Calculated properties

At the r2SCAN+SOC level, the (110) face of TaPd in P4/nmm (11.6 Å film) (remark: doubtful: it includes the strain energy of another functional's geometry) shows a surface energy γ of 2.27 J m⁻².

At the vdW-DF-cx level, the (100) face of ordered Cd₀.₅Zn₀.₅O in Pna2₁ (5.9 Å film) (remark: doubtful: it includes the strain energy of another functional's geometry) shows a surface energy γ of 1.10 J m⁻².

According to EAM (force field), the (11-20) surface of Co2PdNi in P-6m2 (3.8 Å film) has a surface energy γ of 2.02 J m⁻².

According to MS-PBEl, the (010) face of Ga₃NAsSb in Imm2 (7.8 Å film) (remark: doubtful: it includes the strain energy of another functional's geometry) has a surface energy γ of 0.26 J m⁻².

According to r2SCAN+SOC, the (110) face of TaCo in Cmcm (4.2 Å film) (remark: doubtful: it includes the strain energy of another functional's geometry) has a surface energy γ of 2.66 J m⁻².

At the SevenNet-0 (machine-learned potential) level, the (11-20) surface of Hf2CN4 in P-3m1 (8.8 Å film) shows a surface energy γ of 1.20 J m⁻².

According to MS1, the (110) face of K₂PdF₄ in C2/m (10.0 Å film) (remark: doubtful: it includes the strain energy of another functional's geometry) has a surface energy γ of 0.31 J m⁻².

At the HSE03 level, the (100) surface of Pb4SnTe5 in I4/mmm (9.1 Å film) (remark: doubtful: it includes the strain energy of another functional's geometry) shows a surface energy γ of 0.22 J m⁻².

According to PBEsol, the (100) surface of LaPdGeN in P4/nmm (5.9 Å film) has a surface energy γ of 1.22 J m⁻².

At the MACE-MPA-0 (machine-learned potential) level, the (010) face of HgZn₂Te₃ in Cc (6.6 Å film) shows a surface energy γ of 0.14 J m⁻².

According to HSE06, the (112̄0) face of TiTaCN in R3m (4.6 Å film) (remark: doubtful: it includes the strain energy of another functional's geometry) has a surface energy γ of 3.33 J m⁻².

At the PBEsol level, the (010) face of TiTaMo₃ in Fmm2 (4.5 Å film) shows a surface energy γ of 2.71 J m⁻².